## NiPSr [Cmce]
r2SCAN results
modulus of elasticity in shear: 38.6 GPa
Young's modulus: 99.3 GPa
Poisson's ratio: 0.29
theoretical density: 4.80 g/cm³
modulus of hydrostatic compression: 73.7 GPa
universal anisotropy index A^U: 2.3

## Ba2Mg3Pd2 [C2/m]
r2SCAN results
modulus of elasticity in shear: 17.3 GPa
Young's modulus: 44.8 GPa
Poisson's ratio: 0.29
theoretical density: 4.86 g/cm³
modulus of hydrostatic compression: 35.3 GPa
universal anisotropy index A^U: 0.55

## AuBaO3Sr [C2/m]
r2SCAN results
modulus of elasticity in shear: 40.7 GPa
Young's modulus: 106 GPa
Poisson's ratio: 0.30
theoretical density: 7.56 g/cm³
universal anisotropy index A^U: 1.4
ratio of bulk modulus to shear modulus: 2.22

## Ca2Pb3(AsO4)3Cl [P63/m]
r2SCAN results
modulus of elasticity in shear: 28.0 GPa
Young's modulus: 73.8 GPa
Poisson's ratio: 0.32
theoretical density: 5.95 g/cm³
modulus of hydrostatic compression: 65.2 GPa
universal anisotropy index A^U: 0.20
lab value: density = 5.82 g/cm³ (hedyphane, single crystal, specific gravity, natural mineral)

## IrPtScZr [F-43m]
r2SCAN results
modulus of elasticity in shear: 32.0 GPa
Young's modulus: 90.5 GPa
Poisson's ratio: 0.41
theoretical density: 12.2 g/cm³
modulus of hydrostatic compression: 173 GPa
universal anisotropy index A^U: 3.0

## niccolite (AsNi)
r2SCAN results
modulus of elasticity in shear: 57.6 GPa
Young's modulus: 153 GPa
Poisson's ratio: 0.33
theoretical density: 7.87 g/cm³
modulus of hydrostatic compression: 149 GPa
universal anisotropy index A^U: 0.19
lab value: density = 7.776 g/cm³ (niccolite, 298 K, X-ray diffraction)

## CuV3 [Cmmm]
r2SCAN results
modulus of elasticity in shear: 59.5 GPa
Young's modulus: 161 GPa
Poisson's ratio: 0.35
theoretical density: 7.04 g/cm³
modulus of hydrostatic compression: 185 GPa
universal anisotropy index A^U: 0.64

## AuPd2Zn2 [P4/mbm]
r2SCAN results
modulus of elasticity in shear: 22.6 GPa
Young's modulus: 64.5 GPa
Poisson's ratio: 0.42
theoretical density: 11.9 g/cm³
modulus of hydrostatic compression: 141 GPa
universal anisotropy index A^U: 9.4

## Pd2Pt9Rh [P4/mmm]
r2SCAN results
modulus of elasticity in shear: 69.6 GPa
Young's modulus: 191 GPa
Poisson's ratio: 0.37
theoretical density: 18.9 g/cm³
modulus of hydrostatic compression: 246 GPa
universal anisotropy index A^U: 0.64

## ZnV4(PO4)6 [P-1]
r2SCAN+U results
modulus of elasticity in shear: 62.5 GPa
Young's modulus: 157 GPa
Poisson's ratio: 0.25
theoretical density: 3.47 g/cm³
modulus of hydrostatic compression: 98.6 GPa
universal anisotropy index A^U: 0.71

## Na3MnAs2 [Ibam]
r2SCAN results
modulus of elasticity in shear: 10.8 GPa
Young's modulus: 27.8 GPa
Poisson's ratio: 0.29
theoretical density: 3.17 g/cm³
modulus of hydrostatic compression: 17.6 GPa
universal anisotropy index A^U: 3.2

## SrS4O13 [C2/c]
r2SCAN results
modulus of elasticity in shear: 13.1 GPa
Young's modulus: 33.8 GPa
Poisson's ratio: 0.29
theoretical density: 2.89 g/cm³
modulus of hydrostatic compression: 24.3 GPa
universal anisotropy index A^U: 3.1

## Ga3Y2 [Fdd2]
r2SCAN results
modulus of elasticity in shear: 46.8 GPa
Young's modulus: 117 GPa
Poisson's ratio: 0.25
theoretical density: 6.01 g/cm³
modulus of hydrostatic compression: 77.8 GPa
universal anisotropy index A^U: 0.05

## CoPZr [Pnma]
r2SCAN results
modulus of elasticity in shear: 123 GPa
Young's modulus: 309 GPa
Poisson's ratio: 0.25
theoretical density: 7.27 g/cm³
modulus of hydrostatic compression: 205 GPa
universal anisotropy index A^U: 0.10

## Sc4AuPSe2 [P2/m]
r2SCAN results
modulus of elasticity in shear: 41.3 GPa
Young's modulus: 107 GPa
Poisson's ratio: 0.30
theoretical density: 5.77 g/cm³
modulus of hydrostatic compression: 88.0 GPa
universal anisotropy index A^U: 1.2

## BaNbO3 [P63/mmc]
r2SCAN results
modulus of elasticity in shear: 62.9 GPa
Young's modulus: 163 GPa
Poisson's ratio: 0.29
theoretical density: 6.35 g/cm³
modulus of hydrostatic compression: 131 GPa
universal anisotropy index A^U: 0.30

## AgCu2F8Si [P-1]
r2SCAN results
modulus of elasticity in shear: 17.6 GPa
Young's modulus: 46.7 GPa
Poisson's ratio: 0.33
theoretical density: 4.68 g/cm³
modulus of hydrostatic compression: 43.7 GPa
universal anisotropy index A^U: 2.7

## BiMgPtO6 [P42nm]
r2SCAN results
modulus of elasticity in shear: 70.9 GPa
Young's modulus: 186 GPa
Poisson's ratio: 0.31
theoretical density: 8.22 g/cm³
modulus of hydrostatic compression: 165 GPa
universal anisotropy index A^U: 2.3

## BiCrO6Te [P-31c]
r2SCAN+U results
modulus of elasticity in shear: 71.5 GPa
Young's modulus: 185 GPa
Poisson's ratio: 0.30
theoretical density: 6.95 g/cm³
modulus of hydrostatic compression: 147 GPa
universal anisotropy index A^U: 0.51

## Ge5La8S [I-4]
r2SCAN results
modulus of elasticity in shear: 25.8 GPa
Young's modulus: 66.7 GPa
Poisson's ratio: 0.29
theoretical density: 6.21 g/cm³
modulus of hydrostatic compression: 53.2 GPa
universal anisotropy index A^U: 0.16

## SbTmZr [I4/mmm]
r2SCAN results
modulus of elasticity in shear: 43.2 GPa
Young's modulus: 111 GPa
Poisson's ratio: 0.28
theoretical density: 8.57 g/cm³
modulus of hydrostatic compression: 82.8 GPa
universal anisotropy index A^U: 0.60

## CaMgGe [Pnma]
r2SCAN results
modulus of elasticity in shear: 43.0 GPa
Young's modulus: 101 GPa
Poisson's ratio: 0.17
theoretical density: 3.28 g/cm³
modulus of hydrostatic compression: 51.0 GPa
universal anisotropy index A^U: 0.13

## AgCoSc4 [F-43m]
r2SCAN results
modulus of elasticity in shear: 26.2 GPa
Young's modulus: 70.7 GPa
Poisson's ratio: 0.35
theoretical density: 4.84 g/cm³
modulus of hydrostatic compression: 78.6 GPa
universal anisotropy index A^U: 0.03

## F3K2MnO4S [P21/c]
r2SCAN+U results
modulus of elasticity in shear: 13.5 GPa
Young's modulus: 35.7 GPa
Poisson's ratio: 0.32
theoretical density: 2.88 g/cm³
modulus of hydrostatic compression: 33.0 GPa
universal anisotropy index A^U: 0.44
lab value: F3K2MnO4S (Pbcn): density = 2.87 g/cm³ (single crystal, X-ray density)

## GaNbNi [F-43m]
r2SCAN results
modulus of elasticity in shear: 92.8 GPa
Young's modulus: 236 GPa
Poisson's ratio: 0.27
theoretical density: 7.90 g/cm³
modulus of hydrostatic compression: 171 GPa
universal anisotropy index A^U: 0.01

## Co2NiY [R-3m]
r2SCAN results
modulus of elasticity in shear: 49.8 GPa
Young's modulus: 133 GPa
Poisson's ratio: 0.33
theoretical density: 7.65 g/cm³
modulus of hydrostatic compression: 130 GPa
universal anisotropy index A^U: 0.40

## Ga3K2 [I4/mmm]
r2SCAN results
modulus of elasticity in shear: 20.4 GPa
Young's modulus: 48.7 GPa
Poisson's ratio: 0.19
theoretical density: 3.49 g/cm³
modulus of hydrostatic compression: 25.2 GPa
universal anisotropy index A^U: 0.92

## CrMoZr [Imma]
r2SCAN results
modulus of elasticity in shear: 55.2 GPa
Young's modulus: 147 GPa
Poisson's ratio: 0.33
theoretical density: 7.71 g/cm³
modulus of hydrostatic compression: 146 GPa
universal anisotropy index A^U: 0.16

## Ta4GaSi [P4/mcc]
r2SCAN results
modulus of elasticity in shear: 128 GPa
Young's modulus: 320 GPa
Poisson's ratio: 0.25
theoretical density: 13.9 g/cm³
modulus of hydrostatic compression: 214 GPa
universal anisotropy index A^U: 0.22

## Na2NiV2O4F6·2H2O [P21/c]
r2SCAN+U results
modulus of elasticity in shear: 26.9 GPa
Young's modulus: 68.5 GPa
Poisson's ratio: 0.27
theoretical density: 3.20 g/cm³
modulus of hydrostatic compression: 48.9 GPa
universal anisotropy index A^U: 0.62

## CaGeRu [P4/nmm]
r2SCAN results
modulus of elasticity in shear: 42.3 GPa
Young's modulus: 106 GPa
Poisson's ratio: 0.25
theoretical density: 5.74 g/cm³
modulus of hydrostatic compression: 67.6 GPa
universal anisotropy index A^U: 0.83

## CuMg4Y [Cmmm]
r2SCAN results
modulus of elasticity in shear: 25.0 GPa
Young's modulus: 64.3 GPa
Poisson's ratio: 0.28
theoretical density: 3.14 g/cm³
modulus of hydrostatic compression: 49.5 GPa
universal anisotropy index A^U: 4.5